Simulation summary

Within DD-PBE0 on HSE06 geometries, a vacancy of Hf in HfZrO4 in Pc (polar orthorhombic phase, Hf and Zr in alternate (001) planes, charge -1, spin 1/2, about C1 symmetry, nucleus: Zr with 7 O at 2.02 to 2.42 Å, 2.42 Å from the atom with the most spin) (remark: the state is in doubt; the isotropic part is numerically unsure by about 3 MHz; the isotropic part lacks core polarization) is found to have an isotropic ⁹¹Zr HFCC of 0.78 MHz.
A defect pair of an interstitial H atom and an interstitial F atom ($\mathrm{H_{i}}$–$\mathrm{F_{i}}$) in monoclinic ZrO$_{2}$ (charge +1, spin 1/2, about C1 symmetry, nucleus: Zr with 7 O at 2.07 to 2.24 Å, 2.19 Å from the atom with the most spin) was studied in DD-PBE0 on HSE06 geometries (remark: the isotropic part is numerically unsure by about 3 MHz; the isotropic part lacks core polarization), where its isotropic ⁹¹Zr HFCC equals 9.78 MHz.